Simulation summary

spinel tricobalt tetrasulfide / PBE / density of states N(E) averaged over approximately EF ± 0.4 eV 0.605 states/eV per atom
TaCrN2 (P3m1), spins ferromagnetic / PBEsol / density of states N(E) averaged over approximately EF ± 0.4 eV 0.544 states/eV per atom / DOS spin polarization near EF -7.75 % / maximum local spin moment 1.455 Bohr magnetons